- Au3In (Pmmn), Sn substituting for In, 25% Sn: MS2 near-Fermi-level density of states (DOS, window half-width ≈ 0.4 eV) 0.321 states/eV per atom
- ordered Zr0.5Ti0.5Si (Pmn2_1, #31), (100) surface plane, 3.7 Å slab: DFT-LDA (remark: doubtful: it includes the strain energy of another functional's geometry) surface energy σ 2.23 J/m2
- W3MoSi8 (P2/m), neutral Si vacancy (site 1 of 4), 24-atom cell: AM05 near-Fermi-level density of states (DOS, window half-width ≈ 0.4 eV) 0.360 states/eV per atom
- CoCu2 (Fm-3m, #225), (311) surface plane, 8.2 Å slab: DFT (PBEsol) magnetic moment 0.58 Bohr magnetons per atom
- TaVSe8 (P422): DFT (PBEsol) length of lattice vector a 5.817 Å, lattice constant c 6.272 Å, crystal density 6.758 g/cm³, average nearest-neighbor distance 2.555 Å, mean V–neighbor distance (8 nearest neighbors) 2.579 Å
- Al2C2TiV3 (P3m1, #156), (11-20) surface plane, 4.4 Å slab: DFT (PBEsol) average nearest-neighbor distance 2.119 Å, distance between the top and bottom atomic planes of the slab 2.971 Å, separation of the closest pair of atoms 1.902 Å
- C2SiTa (P3m1, #156): r2SCAN meta-GGA E_form -0.11 eV/atom
- BiO6Sc2Ti (R3, #146): r2SCAN meta-GGA (remark: doubtful: it includes the strain energy of another functional's geometry) E_form -2.96 eV/atom
- Ir2P (Fm-3m, #225), substitutional tellurium on the phosphorus site, on 1 of 8 sublattice sites: PET-OMAD-S (machine-learned potential) energy of substitution 3.56 eV
- S8SnTi2Zr (P2, #3): HSE06 hybrid DFT (remark: doubtful: the cell's symmetry or starting geometry may have kept it from a lower structure) calculated E_gap 0.74 eV
- rock-salt HfC (Fm-3m), neutral Hf interstitial, 32-atom cell: DFT (PBE) near-Fermi-level density of states (DOS, window half-width ≈ 0.4 eV) 0.223 states/eV per atom
- Si7Ge (P-43m), P substituting for Ge, 1 in 4: LAK (remark: doubtful) total magnetic moment per cell 0.282 μ_B, largest atomic spin magnetic moment 0.007 μ_B
- GeMn6Sn5Y (P-6m2, #187): MACE-MPA-0 (machine-learned potential) atomic volume 17.8 Å³/atom
- ZrSn3O8 (Fmm2): SevenNet-l3i5 (machine-learned potential) E_form -1.72 eV/atom
- SnSiO4 (C2221), (110) surface, 5.1 Å film: DFT (PBEsol) conduction band minimum below the vacuum level 5.59 eV
- Bi2InS2SbTe4, substitutional lead on the bismuth site (site 2 of 2) in a sheet, on 1 of 4 sublattice sites: PET-OMat-S (machine-learned potential) energy of substitution 0.05 eV
- AlIn4P4Sb (Cm, #8), (010) surface plane, 6.3 Å slab: DFT (PBEsol) conduction band minimum below the vacuum level 4.53 eV
- ordered Ge0.5Si0.5C (P-4m2, #115), substitutional gallium on the germanium site, on 1 of 8 sublattice sites: DFT-LDA (remark: doubtful: it includes the strain energy of another functional's geometry) energy of substitution 1.08 eV
- Ni (Fm-3m, #225), (001) surface plane, 8.7 Å slab: DFT (PBE) (remark: doubtful) magnetic moment 0.66 Bohr magnetons per atom
- Na2Li4CdCl8 (I4/mmm), neutral Cd-on-Na antisite, 30-atom cell, from the pure elements: SevenNet-0 (machine-learned potential) formation energy E_f 1.86 eV
- Cd4S3Te (Pmm2): DFT (PBEsol) bulk modulus B 56 GPa
- ordered Ge0.1Si0.9 (R3m, #160): GFN1-xTB (tight binding) G_Hill 45.40 GPa, E_Hill 115.2 GPa, elastic stiffness constant C11 150.7 GPa, elastic stiffness constant C12 53.36 GPa
- CsCl-type CsH (Pm-3m), (110) surface, 10.9 Å film: PBE+D3(BJ) (remark: doubtful: it includes the strain energy of another functional's geometry) surface energy σ 0.25 J/m2
- akimotoite (MgSiO3) (R-3), (0001) surface, 13.7 Å film: TPSS (remark: doubtful: it includes the strain energy of another functional's geometry) surface energy σ 1.02 J/m2